* HfZrCu in P4/mmm: r2SCAN (remark: metallic, and in good metals electrons carry most of the heat) electronic contribution to the thermal conductivity at 300 K (Wiedemann–Franz law) 21 W/(m K), ratio of bulk modulus to shear modulus 2.21, longitudinal wave velocity 4.45 km/s, transverse elastic wave velocity v_t 2.37 km/s, mean sound velocity v_m 2.64 km/s, Debye characteristic temperature 295 K, minimal lattice thermal conductivity (k_min) 0.72 W/(m K)
* Mn₂CuO₅ in C2/c: r2SCAN+U absolute value of the nuclear quadrupole coupling constant of manganese 9.48 MHz, highest NQR transition frequency for Mn 2.80 MHz
* Sc2HfTiAs4 in P2/m: r2SCAN stiffness coefficient c46 26.1 GPa
* CaGeTe₂ in R3̄m: r2SCAN+rVV10 shifted to the HSE06 gap theoretical blueshift of the absorption onset from the bandgap 0.01 eV, E_onset (direct absorption, α = 10/μm) 2.27 eV, direct absorption coefficient at 589 nm 1.3 per μm, photovoltaic efficiency limit of a 0.5 μm film from direct optical transitions 20.6 %
* Ta₂BC in Cmcm: r2SCAN optical reflectivity R at 450 nm 47 %, optical reflectivity R at 550 nm 45 %, optical reflectivity R at 633 nm 45 %, optical reflectivity R at 650 nm 45 %
* Ba2SrTcO6 in P21/c: r2SCAN density of states at the Fermi energy 0.18 per eV per atom
* Sn₃Pt₄PdLa₂ in P4̄m2: r2SCAN average Bader volume of La 22.3 Å³, average Bader volume of Pd 19.3 Å³, average Bader volume of Pt 24.5 Å³, average Bader volume of Sn 19.3 Å³
* Rb₂Sb₄S₇ in P1̄: r2SCAN+rVV10 stiffness coefficient c24 -5.0 GPa, stiffness coefficient c25 1.3 GPa, stiffness coefficient c26 5.2 GPa, stiffness coefficient c34 -3.0 GPa, stiffness coefficient c35 2.0 GPa, stiffness coefficient c36 -3.5 GPa